Computed values

compound & symmetry & system & theory & result \\
\hline
cubic Ir-Ga compound Ir$_7$Ga & Fm$\bar{3}$m, #225 & - & r2SCAN & density of states within about 0.2 eV of the Fermi level 0.841 states/eV per atom \\
monoclinic ZrTe$_2$ (zirconium telluride) & C2/m, #12 & - & PBEsol & density of states within about 0.2 eV of the Fermi level 0.314 states/eV per atom; shear modulus (Hill average) 27.92 GPa; Young's modulus (Hill average) 67.31 GPa; Poisson's ratio (Hill average) 0.205; longitudinal speed of sound in a polycrystal 3.388 km/s; transverse speed of sound in a polycrystal 2.063 km/s \\
orthorhombic V-Pd-Cu-Au compound V$_6$Pd$_2$CuAu & Amm2, #38 & -3% axial strain in the [001] direction & HSE06 & density of states within about 0.2 eV of the Fermi level 0.542 states/eV per atom; energy relative to the unstrained cell 3.903 meV/atom; uniaxial stress, positive in tension -2.966 GPa \\
Ca4AuCu & I422 & - & PBEsol & density of states within about 0.2 eV of the Fermi level 0.727 states/eV per atom; shear modulus (Hill average) 15.19 GPa; Young's modulus (Hill average) 39.86 GPa; elastic constant C11 60.85 GPa; elastic constant C12 25.94 GPa; elastic constant C13 24.40 GPa \\